Simulation summary

1. orthorhombic BiZn2O2(PO4) (Pnma, No. 62): DFT-r2SCAN high-frequency dielectric constant 3.79, ionic permittivity 10.7, refractive index n 1.95, birefringence magnitude 0.127, below-gap reflectance 0.103, electronic dipole polarizability 14.1 Å³ per formula unit
2. monoclinic Ba2B2O5 (P21/c, No. 14): DFT-r2SCAN static ε_r 8.8
3. monoclinic CuBSe2 (C2/m, No. 12), p-type carriers: r2SCAN+SOC (remark: The undoped crystal's own electrons and holes change the coefficient by 10 μV/K or more up to 10²¹ per cm³ at 300 K, up to 10²¹ at 600 K and up to 10²¹ at 900 K, and the second set's often at heavier doping and lower temperature too. Those values hang on the overlap, and on giving electrons and holes the same relaxation time. r2SCAN can close a real gap) thermoelectric power (TEP) at 600 K with doping of 1e+18 per cubic centimetre 15 μV K⁻¹, thermoelectric power (TEP) at 600 K with doping of 1e+19 per cubic centimetre 15 μV K⁻¹, thermoelectric power (TEP) at 600 K with doping of 1e+20 per cubic centimetre 17 μV K⁻¹, thermoelectric power (TEP) at 600 K with doping of 1e+21 per cubic centimetre 22 μV K⁻¹
4. monoclinic Ca4Se3S (P2/c, No. 13): r2SCAN+rVV10 phonon free energy at 50 K 31 meV atom⁻¹, phonon free energy at 100 K 27 meV atom⁻¹, phonon free energy at 200 K 10 meV atom⁻¹, phonon free energy at 298 K -19 meV atom⁻¹, phonon free energy at 600 K -151 meV atom⁻¹, phonon free energy at 1000 K -384 meV atom⁻¹
5. orthorhombic CuGaS2 (Pmn21, No. 31): HSE06+SOC intrinsic a-axis conductivity normalised by the relaxation time τ at 600 K 0.0050 ×10¹⁸ per Ω m s, intrinsic a-axis conductivity normalised by the relaxation time τ at 900 K 0.092 ×10¹⁸ per Ω m s, undoped electrical conductivity over relaxation time along the b axis at 600 K 0.0022 ×10¹⁸ per Ω m s, undoped electrical conductivity over relaxation time along the b axis at 900 K 0.038 ×10¹⁸ per Ω m s, σ_cc/τ at zero doping and T = 600 K 0.0033 ×10¹⁸ per Ω m s, σ_cc/τ at zero doping and T = 900 K 0.057 ×10¹⁸ per Ω m s
6. Sr5Sn2P6 (Pbam), at 600 K: r2SCAN+rVV10 intragrain lattice thermal conductivity along a for a grain size of 100 nm 0.97 W/(m K), single-grain lattice thermal conductivity κ_l (b axis, 100 nm grain) 0.96 W/(m K), lattice contribution to the thermal conductivity along c within one grain of size 100 nm 1.9 W/(m K)
7. monoclinic BaAgScS3 (P21/m, No. 11): DFT-r2SCAN max. phonon frequency 349 cm-1, frequency of the uppermost LO branch as q → 0 349 cm-1, DOS-weighted average phonon frequency ω_av 170 cm-1, Debye temperature from the mean phonon frequency 326 K, largest phonon band gap 0 cm-1, vibrational zero-point energy 31.6 meV atom⁻¹
8. A-site-ordered perovskite YMn3Al4O12: r2SCAN+U and HSE06 position of the strongest infrared absorption band 563 cm-1, integrated molar absorption coefficient of the strongest IR band 5235 km/mol, sum of infrared (IR) band intensities 17629 km/mol, wavenumber of the highest-lying longitudinal polar phonon 788 cm-1